DFT results

* triclinic Co2NiCu4 [P1, #1]: MACE-MPA-0 (machine-learned potential) compression modulus 153 GPa
* rhombohedral As4Te3 [R-3m, #166]: r2SCAN density of electronic states g(E) within roughly 0.2 eV on either side of the Fermi level 0.085 states/eV per atom, polycrystalline shear modulus in the Voigt-Reuss-Hill approximation 21.87 GPa, Hill-averaged Young's modulus 53.71 GPa, elastic constant C11 102.9 GPa, elastic constant C12 31.14 GPa, elastic constant C13 24.04 GPa